Simulation summary

an isolated Ir adatom on Cu(100) under 3% biaxial tensile strain was studied in r2SCAN+rVV10, where its minimum adatom–Cu distance at the TS of the lowest-barrier hop equals 2.29 angstrom, its zTS − z_top(clean) for the lowest-barrier hop equals 1.52 angstrom, its Bader charge at the saddle point of the lowest-barrier hop equals -0.41 e and its absolute Hirshfeld spin moment of the adatom at the saddle point of the easiest hop equals 1.21 μB.